β-Si3N4, missing Si atom (v_Si), charge -3, spin 1/2, about Cs symmetry, nucleus: Si with 4 N at 1.66 to 1.74 Å, 1.66 Å from the atom with the most spin by r2SCAN on HSE06 geometries -> net spin on the atom (in its Voronoi cell) 0.002 electrons